DFT results

Task: estimate the GGA-PBEsol result for L12 Ni3Pt.
Answer: density 13.22 g/cm³, mean distance to the nearest neighbour 2.545 Å, lattice constant a 3.599 Å, mean distance from Ni to its 12 nearest neighbours 2.545 Å and mean distance from Pt to its 12 nearest neighbours 2.545 Å
In the lab, it shows a = 3.65 Å (L1_2).

Task: estimate the GGA-PBE result for InGaAl2O6 (Cm).
Answer: density 4.975 g/cm³, mean distance to the nearest neighbour 1.865 Å, lattice constant a 12.47 Å, lattice constant b 3.093 Å, lattice constant c 5.947 Å and β of the conventional cell 103.2 °

Q: What does GGA-PBE give for ScAl3N4 (Pm-3m)?
A: The density is 4.022 g/cm³, the mean distance to the nearest neighbour is 2.110 Å, the lattice constant a is 4.219 Å, the mean distance from Sc to its 6 nearest neighbours is 2.110 Å and the mean distance from Al to its 6 nearest neighbours is 2.110 Å.

Q: What does GGA-PBE give for ordered In0.25Al0.75As0.25P0.25Sb0.5 (Pmm2)?
A: The density is 4.136 g/cm³, the mean distance to the nearest neighbour is 2.533 Å, the lattice constant a is 4.276 Å, the lattice constant b is 8.484 Å, the lattice constant c is 6.033 Å and the mean distance from As to its 4 nearest neighbours is 2.552 Å.

Q: What does GGA-PBE give for Sn3Ge6SeS5Te3 (P31m)?
A: The density is 5.136 g/cm³, the mean distance to the nearest neighbour is 2.721 Å, the lattice constant a is 7.044 Å, the lattice constant c is 10.64 Å, the mean distance from Se to its 3 nearest neighbours is 2.757 Å and the mean distance from S to its 3 nearest neighbours is 2.676 Å.

Q: What does GGA-PBE give for Sc2Al3InN6 (Cm)?
A: The density is 4.921 g/cm³, the mean distance to the nearest neighbour is 2.101 Å, the lattice constant a is 15.95 Å, the lattice constant b is 3.077 Å, the lattice constant c is 5.392 Å and the β of the conventional cell is 109.4 °.

Task: estimate the r2SCAN+D3(BJ) result for Mg3ICl5 (P31m).
Answer: density 2.811 g/cm³, mean distance to the nearest neighbour 2.527 Å, lattice constant a 6.403 Å, lattice constant c 6.274 Å, mean distance from I to its 3 nearest neighbours 2.845 Å and mean distance from Cl to its 3 nearest neighbours 2.509 Å

Q: What does GGA-PBE give for GeCO4 (Cc)?
A: The density is 3.257 g/cm³, the mean distance to the nearest neighbour is 1.520 Å, the lattice constant a is 10.22 Å, the lattice constant b is 7.658 Å and the β of the conventional cell is 112.5 °.

Q: What does GGA-PBE give for ordered Cd0.25Zn0.75Se0.5S0.25Te0.25 (Cmm2)?
A: The density is 5.082 g/cm³, the mean distance to the nearest neighbour is 2.478 Å, the lattice constant a is 8.312 Å, the lattice constant b is 8.333 Å, the lattice constant c is 11.81 Å and the mean distance from Se to its 4 nearest neighbours is 2.571 Å.

Q: What does GGA-PBE give for Co2CrFe3O8 (R-3m) (remark: not the ground state)?
A: The density is 5.613 g/cm³, the mean distance to the nearest neighbour is 1.941 Å, the lattice constant a is 5.752 Å, the lattice constant c is 14.41 Å, the mean distance from Fe to its 6 nearest neighbours is 1.955 Å and the mean distance from Cr to its 6 nearest neighbours is 1.985 Å.

Task: estimate the GGA-PBEsol result for PdIr3Co12 (P-6m2).
Answer: density 12.45 g/cm³, mean distance to the nearest neighbour 2.458 Å, lattice constant a 5.151 Å, lattice constant c 8.074 Å, mean distance from Ir to its 12 nearest neighbours 2.579 Å and mean distance from Pd to its 12 nearest neighbours 2.590 Å

Task: estimate the GGA-PBE result for Hf2ZrS3 (R32).
Answer: density 8.654 g/cm³, mean distance to the nearest neighbour 2.614 Å, lattice constant a 5.911 Å, lattice constant c 10.36 Å, mean distance from Hf to its 6 nearest neighbours 2.616 Å and mean distance from Zr to its 6 nearest neighbours 2.626 Å

Task: estimate the GGA-PBEsol result for K3Ba (Fm-3m).
Answer: density 1.556 g/cm³, mean distance to the nearest neighbour 4.452 Å, lattice constant a 10.28 Å, mean distance from K to its 8 nearest neighbours 4.452 Å and mean distance from Ba to its 8 nearest neighbours 4.452 Å

Q: What does r²SCAN give for WSnTe3Se (C2/m)?
A: The density is 6.689 g/cm³, the mean distance to the nearest neighbour is 2.698 Å, the lattice constant a is 14.44 Å, the lattice constant b is 7.242 Å, the lattice constant c is 8.983 Å and the β of the conventional cell is 126.1 °.

Task: estimate the GGA-PBE result for In8TeSeS6 (Cm).
Answer: density 4.902 g/cm³, mean distance to the nearest neighbour 2.581 Å, lattice constant a 10.08 Å, lattice constant b 8.167 Å, lattice constant c 11.86 Å and β of the conventional cell 113.9 °

Task: estimate the GGA-PBE result for LaScO3 (P21/m).
Answer: density 4.741 g/cm³, mean distance to the nearest neighbour 2.099 Å, lattice constant a 6.174 Å, lattice constant b 4.017 Å, lattice constant c 6.846 Å and β of the conventional cell 106.9 °
When LaScO3 (perovskite, Pnma) is measured, the density is 5.786 g/cm³ (from unit-cell volume).

Task: estimate the GGA-PBEsol result for Co6NiRuSi16 (Fm-3m).
Answer: density 5.159 g/cm³, mean distance to the nearest neighbour 2.313 Å, lattice constant a 10.74 Å, mean distance from Ni to its 8 nearest neighbours 2.342 Å and mean distance from Ru to its 8 nearest neighbours 2.405 Å

Task: estimate the GGA-PBEsol result for Bi8O8Te3Se (C2/m).
Answer: density 9.640 g/cm³, mean distance to the nearest neighbour 2.529 Å, lattice constant a 11.17 Å, lattice constant b 11.17 Å, lattice constant c 6.838 Å and β of the conventional cell 114.0 °

Q: What does r²SCAN give for HfZrN2 (P4/mmm)?
A: The density is 10.50 g/cm³, the mean distance to the nearest neighbour is 2.275 Å, the mean distance from Zr to its 6 nearest neighbours is 2.275 Å and the mean distance from Hf to its 6 nearest neighbours is 2.275 Å.

Q: What does r²SCAN give for ordered LiAl0.75Ga0.25O2 (P1)?
A: The density is 3.113 g/cm³, the mean distance to the nearest neighbour is 1.819 Å, the lattice constant a is 4.913 Å, the lattice constant b is 5.294 Å, the lattice constant c is 6.285 Å and the mean distance from Ga to its 4 nearest neighbours is 1.852 Å.

Task: estimate the GGA-PBEsol result for In3GaSb4 (Pm).
Answer: density 5.665 g/cm³, mean distance to the nearest neighbour 2.737 Å, lattice constant a 7.452 Å, lattice constant b 4.519 Å, lattice constant c 7.844 Å and β of the conventional cell 90.01 °

Task: estimate the r²SCAN result for In2GaBAlSb5 (C2).
Answer: density 5.434 g/cm³, mean distance to the nearest neighbour 2.536 Å, lattice constant a 6.131 Å, lattice constant b 30.81 Å, lattice constant c 6.122 Å and β of the conventional cell 90.01 °

Task: estimate the GGA-PBE result for In2Al2SiO8 (C2/m).
Answer: density 4.978 g/cm³, mean distance to the nearest neighbour 1.884 Å, lattice constant a 12.67 Å, lattice constant b 3.003 Å, lattice constant c 9.711 Å and β of the conventional cell 127.5 °

Task: estimate the GGA-PBEsol result for K2PdBr4 (P4/mmm).
Answer: density 3.614 g/cm³, mean distance to the nearest neighbour 2.702 Å, lattice constant a 7.342 Å, lattice constant c 4.298 Å and mean distance from Br to its nearest neighbour 2.433 Å
As measured, it has a density of 3.559 g/cm³ and a = 7.403, c = 4.293 Å.

Task: estimate the GGA-PBE result for MgZn2Cd3O6 (Cm).
Answer: density 5.658 g/cm³, mean distance to the nearest neighbour 2.047 Å, lattice constant a 12.76 Å, lattice constant b 3.428 Å, lattice constant c 8.145 Å and β of the conventional cell 104.3 °

Q: What does GGA-PBEsol give for TiIn (Imma)?
A: The density is 7.186 g/cm³, the mean distance to the nearest neighbour is 2.828 Å, the lattice constant a is 3.261 Å, the lattice constant b is 4.752 Å, the lattice constant c is 9.702 Å and the mean distance from Ti to its 12 nearest neighbours is 3.021 Å.

Task: estimate the GGA-PBEsol result for ordered Si1.5Ge0.5C (C2).
Answer: density 3.735 g/cm³, mean distance to the nearest neighbour 1.929 Å, mean distance from Ge to its 4 nearest neighbours 2.218 Å and mean distance from C to its 4 nearest neighbours 1.941 Å

Q: What does GGA-PBEsol give for CsRbO (F-43m)?
A: The density is 4.752 g/cm³, the mean distance to the nearest neighbour is 2.985 Å, the mean distance from Rb to its 4 nearest neighbours is 2.985 Å and the mean distance from Cs to its 4 nearest neighbours is 2.985 Å.

Task: estimate the GGA-PBEsol result for rhombohedral CdTiO3.
Answer: density 5.873 g/cm³, mean distance to the nearest neighbour 1.950 Å, lattice constant a 5.242 Å, lattice constant c 14.85 Å and mean distance from Ti to its 6 nearest neighbours 1.981 Å
In experiments on it, the density is 5.8 g/cm³ (ilmenite) and a = 5.248, c = 14.906 Å (ilmenite, low-temperature form).

Q: What does GGA-PBE give for ScAlO3 (R-3c)?
A: The density is 4.108 g/cm³, the mean distance to the nearest neighbour is 1.929 Å, the lattice constant a is 5.161 Å, the lattice constant c is 12.61 Å and the mean distance from Sc to its 3 nearest neighbours is 2.035 Å.
Measurements on ScAlO3 (perovskite, Pnma) find a density of 4.28 g/cm³.

Q: What does GGA-PBEsol give for CuNiZn2Al8 (P422)?
A: The density is 4.352 g/cm³, the mean distance to the nearest neighbour is 2.503 Å, the lattice constant a is 6.084 Å, the lattice constant c is 4.833 Å, the mean distance from Ni to its 10 nearest neighbours is 2.521 Å and the mean distance from Cu to its 10 nearest neighbours is 2.600 Å.

Task: estimate the GGA-PBEsol result for ordered In0.4Ga0.4Al0.2As0.6P0.4 (Cm).
Answer: density 4.793 g/cm³, mean distance to the nearest neighbour 2.434 Å, lattice constant a 13.47 Å, lattice constant b 4.050 Å, lattice constant c 9.966 Å and β of the conventional cell 119.6 °